{"compound": "YMn3Ta3Ge6", "space_group": "P6mm, no. 183", "method": "DFT (PBEsol)", "formation energy from the elements [eV/atom]": -0.32}
{"compound": "Ni6CSi2", "space_group": "P-62m, no. 189", "method": "PET-OMat-S (machine-learned potential)", "Voigt–Reuss–Hill shear modulus [GPa]": 83.98, "E_Hill [GPa]": 223.3, "elastic constant C11 [GPa]": 310.5, "elastic constant C12 [GPa]": 153.6, "elastic constant C13 [GPa]": 191.6, "elastic constant C33 [GPa]": 269.1}
{"compound": "CoNbSe4", "space_group": "P-6m2, no. 187", "method": "rev-vdW-DF2", "cell volume per atom [Å³/atom]": 19.6}
{"compound": "MgCdZn2O4", "space_group": "P3m1, no. 156", "method": "MACE-MPA-0 (machine-learned potential)", "formation energy from the elements [eV/atom]": -1.73}